r2SCAN+rVV10 run on strontium tetraborate (Pmn21, no. 31), (010) slab finished: ionization potential (IP) = 6.29 eV